Compound & Symmetry & Case & Theory & Remark & Result & measured \\
\hline
W₂TiN & P4/nmm, tetragonal & - & DFT-PBEsol & - & D(E) averaged from about 0.4 eV below to about 0.4 eV above EF 0.584 states/eV per atom & - \\
Cu₆PtNiCo₂ & Pm, monoclinic & - & PBEsol+DMFT & - & calculated E_gap 0.00 eV & - \\
WTaS₄ & R3m, rhombohedral & 1/1 superlattice & r²SCAN+D3(BJ) & - & atomic volume 18.5 Å^3/atom & - \\
RhCaSi & P4/nmm, tetragonal & - & PBEsol+DMFT & - & largest long-lived d-shell local moment in the paramagnetic state 0.033 μB; largest instantaneous d-shell magnetic moment 1.138 μB; QP mass enhancement 1.025 & - \\
GdAsO4 & I41/amd & - & DFT (r2SCAN) & - & average electron effective mass 0.44 mₑ & - \\
Cu5In & P-62m & - & DFT (r2SCAN) & - & atomic volume 13.1 Å^3/atom & - \\
V₂TaZrGeSi & Pm, monoclinic & 2/2 superlattice & mBEEF & - & D(E) averaged from about 0.4 eV below to about 0.4 eV above EF 0.457 states/eV per atom & - \\
NbCo2 & Fd-3m & - & DFT-PBEsol & - & D(E) averaged from about 0.4 eV below to about 0.4 eV above EF 1.512 states/eV per atom & - \\
zinc-blende ZnSe & - & - & DFT (r2SCAN) & - & average electron effective mass 0.12 mₑ & electron mass 0.16 m_e (cubic) \\
GaPdNiSrSi & Pma2, orthorhombic & 2/2 superlattice & hybrid DFT (HSE06) & - & calculated E_gap 0.00 eV & - \\
SnZrS₂TeSe & Pm, monoclinic & 2/2 superlattice & vdW-DF2 & doubtful: it includes the strain energy of another functional's geometry & E_form -0.76 eV atom⁻¹ & - \\
GaAlAg₂O₄ & R-3m, rhombohedral & 2/2 superlattice & DFT (r2SCAN) & doubtful & orientationally averaged effective hole mass (harmonic average) 0.842 mₑ & - \\